DFT-PBE gives the (11-20) surface of CdMnTe2 (R3m) (4.6 Å film) (remark: not the ground state) a mean distance to the nearest neighbour of 2.706 Å, a distance between the film's outermost nuclei of 2.899 Å and a shortest distance between two atoms of 2.673 Å. DFT-PBE gives the (010) ordered Zr1.5Ti0.5N surface (Amm2) (7.7 Å film) a mean distance to the nearest neighbour of 2.170 Å, a distance between the film's outermost nuclei of 6.612 Å and a shortest distance between two atoms of 2.105 Å. PBE+D3(BJ) predicts that a two-dimensional crystal of 1T-SnSe2 (5 layers) has a mean distance to the nearest neighbour of 2.731 Å, a height between the outermost atoms of 27.29 Å and a mean spacing of the layers of 6.023 Å. PBE+D3(BJ) gives a sheet of VSe2 (P-3m1) (2 layers) a mean distance to the nearest neighbour of 2.473 Å, a height between the outermost atoms of 9.190 Å and a mean spacing of the layers of 6.011 Å. DFT-PBE gives a two-dimensional crystal of MoTiTe2Se2 a mean distance to the nearest neighbour of 2.599 Å, a height between the outermost atoms of 3.917 Å, a lattice constant a of 6.907 Å, a lattice constant b of 6.964 Å, a mean distance from Se to its 3 nearest neighbours of 2.553 Å and a mean distance from Te to its 3 nearest neighbours of 2.785 Å. DFT-PBE predicts that the (001) Hg3O2Cl2 surface (P21/c) (16.0 Å film) (remark: doubtful: the cells may differ in a second way, such as a distortion that only some of them made, so their differences needn't come from the stated change) has a mean distance to the nearest neighbour of 2.156 Å, a distance between the film's outermost nuclei of 21.45 Å and a shortest distance between two atoms of 2.000 Å. DFT-PBEsol gives the (11-20) BiTlSeTe surface (R3m) (6.6 Å film) a mean distance to the nearest neighbour of 2.829 Å, a distance between the film's outermost nuclei of 4.471 Å and a shortest distance between two atoms of 2.770 Å. DFT-PBEsol gives the (311) Cu surface (Fm-3m) (10.8 Å film) a mean distance to the nearest neighbour of 2.467 Å, a distance between the film's outermost nuclei of 9.435 Å and a shortest distance between two atoms of 2.435 Å. DFT-PBEsol predicts that the (11-20) GaInNSb surface (R3m) (5.8 Å film) has a mean distance to the nearest neighbour of 2.134 Å, a distance between the film's outermost nuclei of 4.890 Å and a shortest distance between two atoms of 1.848 Å. DFT-PBE gives the (100) surface of Ni2GeSi (P21) (14.0 Å film) a mean distance to the nearest neighbour of 2.360 Å, a distance between the film's outermost nuclei of 12.83 Å and a shortest distance between two atoms of 2.265 Å. DFT-PBE gives the (10-10) delta′-NbN surface (5.2 Å film) a mean distance to the nearest neighbour of 2.133 Å, a distance between the film's outermost nuclei of 3.790 Å and a shortest distance between two atoms of 2.117 Å. rev-vdW-DF2 predicts that a sheet of MnZnBr4 (P2/m) (2 layers) has a mean distance to the nearest neighbour of 2.648 Å, a height between the outermost atoms of 9.264 Å and a mean spacing of the layers of 6.235 Å.